crystal  symmetry  case  theory  result
HfP  P63/mmc, #194  wavelength: 633, thickness: 10  DFT (r2SCAN)  minimum plasma energy over polarizations 3.96 eV; second-largest principal plasma energy ħω_p as a fraction of the largest 0.76; power reflection coefficient at 633 nm 45 %; LSPR quality factor −ε′/ε″ (λ = 633 nm) 0.00; CIE 1976 lightness (L*) 71; a* (redness/greenness) 3
KBi  Pmma, #51  wavelength: 1550, thickness: 10  DFT (r2SCAN)  minimum plasma energy over polarizations 1.90 eV; second-largest principal plasma energy ħω_p as a fraction of the largest 0.50; width of the transparency window above the lowest plasmon 0.00 eV; power reflection coefficient at 1550 nm 33 %; LSPR quality factor −ε′/ε″ (λ = 1550 nm) 0.00; CIE 1976 lightness (L*) 77
LiWO3  R3c, #161  -  DFT (r2SCAN)  minimum plasma energy over polarizations 4.53 eV; total solar absorptance of a smooth, flat surface 41 %; daylight transmittance at a film thickness of 200 nm 9 %
Li2PtH2  I4/mmm, #139  wavelength: 633, thickness: 10  DFT (r2SCAN)  minimum plasma energy over polarizations 0.92 eV; second-largest principal plasma energy ħω_p as a fraction of the largest 1; width of the transparency window above the lowest plasmon 0.00 eV; power reflection coefficient at 633 nm 66 %; LSPR quality factor −ε′/ε″ (λ = 633 nm) 3.40; CIE 1976 lightness (L*) 84
BaTlPb  P3m1, #156  wavelength: 800, thickness: 10  DFT (PBEsol)  minimum plasma energy over polarizations 3.15 eV; power reflection coefficient at 800 nm 51 %; LSPR quality factor −ε′/ε″ (λ = 800 nm) 0.00; CIE 1976 lightness (L*) 74; a* (redness/greenness) 1; CIELAB yellow-blue coordinate b* -5
Hg2AuSbF6  R-3, #148  -  r2SCAN+rVV10  minimum plasma energy over polarizations 0.14 eV; total solar absorptance of a smooth, flat surface 39 %; LSPR quality factor −ε′/ε″ (λ = 633 nm) 8.24; power reflection coefficient at 633 nm 66 %
Pd4CuAl3  Im-3m  wavelength: 633, thickness: 10  DFT (PBEsol)  minimum plasma energy over polarizations 6.29 eV; power reflection coefficient at 633 nm 64 %; LSPR quality factor −ε′/ε″ (λ = 633 nm) 1.02; CIE 1976 lightness (L*) 77; a* (redness/greenness) 4; CIELAB yellow-blue coordinate b* 19
PdGe  Pm-3m  wavelength: 800, thickness: 10  DFT (PBEsol)  minimum plasma energy over polarizations 7.85 eV; power reflection coefficient at 800 nm 88 %; LSPR quality factor −ε′/ε″ (λ = 800 nm) 2.22; CIE 1976 lightness (L*) 87; a* (redness/greenness) -3; CIELAB yellow-blue coordinate b* 33
RbCd2Bi2  I4/mmm, #139  -  r2SCAN+rVV10  minimum plasma energy over polarizations 2.82 eV; total solar absorptance of a smooth, flat surface 58 %; LSPR quality factor −ε′/ε″ (λ = 1550 nm) 0.63; power reflection coefficient at 1550 nm 67 %; reflectance difference between polarizations at 1550 nm 27 points
BaRh2  Fd-3m  wavelength: 633, thickness: 10  DFT (PBEsol)  minimum plasma energy over polarizations 3.77 eV; power reflection coefficient at 633 nm 64 %; LSPR quality factor −ε′/ε″ (λ = 633 nm) 0.38; CIE 1976 lightness (L*) 80; a* (redness/greenness) -1; CIELAB yellow-blue coordinate b* 16
VWP2  Imm2, #44  wavelength: 633, thickness: 10  DFT (PBEsol)  minimum plasma energy over polarizations 4.01 eV; power reflection coefficient at 633 nm 52 %; LSPR quality factor −ε′/ε″ (λ = 633 nm) 0.00; CIE 1976 lightness (L*) 77; a* (redness/greenness) -1; CIELAB yellow-blue coordinate b* 6
Li2CaMg2Cd5  P4/mmm, #123  wavelength: 300, thickness: 10  DFT (PBEsol)  minimum plasma energy over polarizations 5.81 eV; second-largest principal plasma energy ħω_p as a fraction of the largest 1; power reflection coefficient at 300 nm 73 %; LSPR quality factor −ε′/ε″ (λ = 300 nm) 2.10; CIE 1976 lightness (L*) 92; a* (redness/greenness) 2